Formula; System; Method; Remark; Result
gaseous SiF2I; name: difluoroiodosilyl radical; ωB97M-V without VV10//ωB97X-D3(BJ); -; permanent dipole moment (PDM) 1.10 D
gaseous V(OiPr)3; name: triisopropoxovanadium; ωB97M-V without VV10//ωB97X-D3(BJ); -; permanent dipole moment (PDM) 2.16 D
gaseous HfEtCl; name: chloro(ethyl)hafnium; ωB97M-V without VV10//ωB97X-D3(BJ); the spin-orbit correction may lower a closed shell slightly too much; permanent dipole moment (PDM) 2.37 D
gaseous ZrCp2(NEtMe)2; -; PBE0-D3(BJ); -; "dipole moment of the molecule, μ 0.44 D; HOMO level -5.29 eV; calculated HOMO–LUMO gap 4.78 eV; zero-point vibrational energy 1024.2 kJ/mol; standard molar entropy at 298 K 615 J/(mol K); harmonic wavenumber of the strongest infrared band 813 1/cm"
gaseous IrH(Me-amd)(NH2)(CO); Me-amd: N,N'-dimethylacetamidinate; ωB97X-D3(BJ); -; electric dipole magnitude 3.61 D
Mg + Mo system (two neutral atoms in free space); most stable electronic state found, plus sign indicates excess positive charge on the Mo side; scalar-relativistic r²SCAN; -; "μ at 0.2 Å separation -0.95 D; μ at 0.25 Å separation 1.21 D; μ at 0.3 Å separation 2.02 D; μ at 0.35 Å separation 3.21 D; μ at 0.4 Å separation 4.36 D; μ at 0.45 Å separation -0.94 D"
gaseous WOCl4(OMe2); -; PBE0-D3(BJ); -; "dipole moment of the molecule, μ 4.47 D; HOMO level -8.58 eV; calculated HOMO–LUMO gap 4.13 eV; zero-point vibrational energy 239.9 kJ/mol; standard molar entropy at 298 K 492 J/(mol K); harmonic wavenumber of the strongest infrared band 369 1/cm"
gaseous AsBr2; -; PBE0-D3(BJ); -; "dipole moment of the molecule, μ 1.23 D; HOMO level -6.53 eV; calculated HOMO–LUMO gap 3.12 eV; zero-point vibrational energy 4.2 kJ/mol; standard molar entropy at 298 K 323 J/(mol K); harmonic wavenumber of the strongest infrared band 298 1/cm"
Ne + Sr system (two neutral atoms in free space); most stable electronic state found, plus sign indicates excess positive charge on the Sr side; scalar-relativistic r²SCAN; -; "μ at 1.1 Å separation -0.56 D; μ at 1.2 Å separation -0.75 D; μ at 1.3 Å separation -0.82 D; μ at 1.4 Å separation -0.89 D; μ at 1.5 Å separation -0.99 D; μ at 1.6 Å separation -1.11 D"
gaseous MoOCl3F; -; ωB97X-D3(BJ); -; electric dipole magnitude 0.48 D
N + Pd system (two neutral atoms in free space); most stable electronic state found, plus sign indicates excess positive charge on the Pd side; scalar-relativistic r²SCAN; -; "μ at 0.45 Å separation -0.92 D; μ at 0.5 Å separation -1.52 D; μ at 0.6 Å separation -3.76 D; μ at 0.7 Å separation -3.57 D; μ at 0.8 Å separation -3.45 D; μ at 0.9 Å separation -3.15 D"
gaseous Ga(allyl)3; -; PBE0-D3(BJ); -; "dipole moment of the molecule, μ 0.70 D; HOMO level -6.33 eV; calculated HOMO–LUMO gap 5.67 eV; zero-point vibrational energy 550.5 kJ/mol; standard molar entropy at 298 K 497 J/(mol K); harmonic wavenumber of the strongest infrared band 915 1/cm"
gaseous CuI; -; PBE0-D3(BJ); -; "dipole moment of the molecule, μ 4.34 D; HOMO level -6.88 eV; calculated HOMO–LUMO gap 3.96 eV; zero-point vibrational energy 1.6 kJ/mol; standard molar entropy at 298 K 256 J/(mol K); harmonic wavenumber of the strongest infrared band 262 1/cm"
gaseous Zn(iBu); name: isobutylzinc; ωB97M-V without VV10//ωB97X-D3(BJ); -; permanent dipole moment (PDM) 0.70 D
Ar + Ga system (two neutral atoms in free space); most stable electronic state found, plus sign indicates excess positive charge on the Ga side; scalar-relativistic r²SCAN; -; "μ at 0.5 Å separation -6.38 D; μ at 0.6 Å separation -1.16 D; μ at 0.7 Å separation -2.39 D; μ at 0.8 Å separation -3.03 D; μ at 0.9 Å separation -3.60 D; μ at 1 Å separation -4.14 D"
gaseous NiHBr; -; PBE0-D3(BJ); -; "dipole moment of the molecule, μ 2.13 D; HOMO level -8.11 eV; calculated HOMO–LUMO gap 3.92 eV; zero-point vibrational energy 15.4 kJ/mol; standard molar entropy at 298 K 280 J/(mol K); harmonic wavenumber of the strongest infrared band 1939 1/cm"